{"formula": "non-crystalline SiO₂ with 4.1 surface OH groups per square nanometer", "case": "reaction O-H* + Hf(NMe2)4 → O-Hf(NMe2)3* + HNMe2 (Hf(NMe2)4 = tetrakis(dimethylamido)hafnium) at a full inhibitor layer of 2,2,6,6-tetramethyl-3,5-heptanedione (enol) (bound by Hthd + OH* → C11H19O2* + H2O; 1.4 per nm²), less one molecule per cell,, 1.45 nm² surface unit cell", "xc": "r2SCAN+rVV10", "remark": "not checked against measurements; from a constrained structure, not a true saddle; one patch of a glass that a learned potential made; the slab has a lower form", "transition-state energy relative to the separated reactants [eV]": -1.04, "reaction barrier from the adsorbed state [eV]": 0.15}
{"formula": "β-Si₃N₄(0001) with 6.0 × 10¹⁴ cm⁻² OH and 6.0 × 10¹⁴ cm⁻² NH", "case": "reaction O-H* + HfCl4 → O-HfCl3* + HCl at a full inhibitor layer of (dimethylamino)trimethylsilane (bound by SiMe3(NMe2) + H* → SiC3H9* + C2H7N; 2.0 per nm²), 1.50 nm² surface unit cell", "xc": "ωB97M-V//r2SCAN+rVV10", "remark": "not checked against measurements; from a constrained structure, not a true saddle; the slab has a lower form", "transition-state energy relative to the separated reactants [eV]": 0.73, "reaction barrier from the adsorbed state [eV]": 1.13, "ΔETS, inhibited minus uninhibited surface, each at its best site [eV]": 0.74}
{"formula": "non-crystalline Al₂O₃ with 7.2 surface OH groups per square nanometer", "case": "reaction Mo(cht)(CO)3 → Mo(cht)(CO)2* + CO (Mo(cht)(CO)3 = tricarbonyl(cycloheptatriene)molybdenum) at a full inhibitor layer of (dimethylamino)trimethylsilane (bound by SiMe3(NMe2) + H* → SiC3H9* + C2H7N; 2.7 per nm²), 1.11 nm² surface unit cell", "xc": "optB88-vdW//r2SCAN+rVV10", "remark": "not checked against measurements; a spectator ligand has slipped on or left its metal; one patch of a glass that a learned potential made; the slab has a lower form", "transition-state energy relative to the separated reactants [eV]": 1.32, "reaction barrier from the adsorbed state [eV]": 2.34, "ΔETS, inhibited minus uninhibited surface, each at its best site [eV]": 1.17, "energy change of reaction from isolated reactants to adsorbed products [eV]": 1.01, "reaction energy from the separated reactants to the separated products [eV]": 1.03}
{"formula": "bare (110) face of molybdenum", "case": "reaction [C4H9S]* + GaCl3 → Cl* + [C4H9S]GaCl2* at a full inhibitor layer of butanethiol (bound by BuSH → C4H9S* + ½ H2; 5.9 per nm²), 1.54 nm² surface unit cell", "xc": "rev-vdW-DF2//r2SCAN+rVV10", "remark": "not checked against measurements; the top may be a constrained point on the way into the layer", "transition-state energy relative to the separated reactants [eV]": 1.40}
{"formula": "non-crystalline HfO₂ with 6.7 surface OH groups per square nanometer", "case": "reaction O-H* + HfCpCl3 → O-HfCl3* + CpH (HfCpCl3 = trichloro(cyclopentadienyl)hafnium) at a full inhibitor layer of bis(dimethylamino)dimethylsilane (bound by SiMe2(NMe2)2 + H* → SiC4H12N* + C2H7N; 1.7 per nm²), less one molecule per cell,, 1.19 nm² surface unit cell", "xc": "r2SCAN+rVV10", "remark": "not checked against measurements; a higher saddle may lie on the way; an unconfirmed saddle; one patch of a glass that a learned potential made; other bonds change too", "transition-state energy relative to the separated reactants [eV]": -0.90, "reaction barrier from the adsorbed state [eV]": 0.40, "ΔETS, inhibited minus uninhibited surface, each at its best site [eV]": 0.33}
{"formula": "bare (0001) face of ruthenium", "case": "reaction Ru(chd)(CO)3 → C9H7O3Ru* + H* (by C-H scission; Ru(chd)(CO)3 = tricarbonyl(1,3-cyclohexadiene)ruthenium) at a full inhibitor layer of bis(dimethylamino)dimethylsilane (bound by SiMe2(NMe2)2 → SiC6H17N2* + ½ H2; 1.9 per nm²), 1.57 nm² surface unit cell", "xc": "optB88-vdW//r2SCAN+rVV10", "remark": "not checked against measurements; an unconfirmed saddle; the inhibitors move aside, over an unknown barrier", "transition-state energy relative to the separated reactants [eV]": 0.54, "reaction barrier from the adsorbed state [eV]": 1.25, "ΔETS, inhibited minus uninhibited surface, each at its best site [eV]": 2.67}
{"formula": "phosphosilicate glass with one P to eight Si (modelled as Si32P4O74)", "case": "reaction P-O + HF → P-F + H-O of one molecule with one P-O bond, at one 1.59 Å bond picked for a low product, with the attacked P bonded to 4 O, and the leaving O to 2 P at an angle of 132° to the bond", "xc": "PBE0-D3(BJ) on r2SCAN+rVV10 geometries", "remark": "barely checked against measurements; the glass is a bond-switching model; other bonds change too; probably about 0.2 eV too low, to judge by coupled cluster on molecules; the highest of 2 saddles; the H passes by way of another atom; a higher saddle may lie on the way", "ΔE‡ (relative to the separated gas molecule and glass) [eV]": 1.02, "activation energy relative to the molecule's lowest-energy state next to the bond [eV]": 1.65}
{"formula": "bare (110) face of tungsten", "case": "reaction HfCp(NMe2)3 → Hf(C5H5)(NMe2)2* + NMe2* (HfCp(NMe2)3 = (cyclopentadienyl)tris(dimethylamido)hafnium), 1.13 nm² surface unit cell", "xc": "RPBE//r2SCAN+rVV10", "remark": "r2SCAN+rVV10 missed its lab check on barriers; crowded by its periodic images", "transition-state energy relative to the separated reactants [eV]": 1.01}
{"formula": "bare (001) face of TiSi₂ in the C54 structure (Strukturbericht notation)", "case": "reaction HfCl4 → HfCl3* + Cl* at a full inhibitor layer of (dimethylamino)trimethylsilane (bound by SiMe3(NMe2) → SiC3H9* + C2H6N*; 1.3 per nm²), 1.57 nm² surface unit cell", "xc": "optB88-vdW//r2SCAN+rVV10", "remark": "not checked against measurements; the inhibitors move aside, over an unknown barrier; the slab has a lower form; the top may be a constrained point on the way into the layer", "transition-state energy relative to the separated reactants [eV]": -0.39, "ΔETS, inhibited minus uninhibited surface, each at its best site [eV]": 2.82}
{"formula": "borophosphosilicate glass with a 3:2:14 molar ratio of boron to phosphorus to silicon (model composition Si₂₈B₆P₄O₇₅)", "case": "reaction B-O + H2O → B-OH + H-O of one molecule with one B-O bond, single representative site, bond length 1.35 Å, bond angle 142° at the leaving O, nearest neighbors 3 O for the attacked B and 1 B and 1 Si for the leaving O", "xc": "PBE0-D3(BJ) on r2SCAN+rVV10 geometries", "remark": "barely checked against measurements; the glass is a bond-switching model; probably about 0.2 eV too low, to judge by coupled cluster on molecules", "ΔE‡ (relative to the separated gas molecule and glass) [eV]": 0.83, "activation energy relative to the molecule's lowest-energy state next to the bond [eV]": 1.27}
{"formula": "H/Si(100)-(2×1) at one H per dimer atom", "case": "reaction Si-H* + Ru(cymene)(chd) → Si-Ru(chd)(cymene·H)* (Ru(cymene)(chd) = (1,3-cyclohexadiene)(p-cymene)ruthenium), 1.18 nm² surface unit cell", "xc": "HSE06-D3(BJ)//r2SCAN+rVV10", "remark": "r2SCAN+rVV10 missed its lab check on barriers; a higher saddle may lie on the way; a lower path may exist", "transition-state energy relative to the separated reactants [eV]": 0.18}
{"formula": "amorphous SiO2 with one OH group to six Si (modelled as Si36O75H6)", "case": "reaction Si-O + H2 → Si-H + H-O of one molecule with one Si-O bond, at one 1.63 Å bond picked for a low product, with the attacked Si bonded to 4 O, and the leaving O to 2 Si at an angle of 125° to the bond", "xc": "rev-vdW-DF2 on r2SCAN+rVV10 geometries", "remark": "barely checked against measurements; the glass is a bond-switching model; probably about 0.2 eV too low, to judge by coupled cluster on molecules", "ΔE‡ (relative to the separated gas molecule and glass) [eV]": 2.47, "activation energy relative to the molecule's lowest-energy state next to the bond [eV]": 2.22}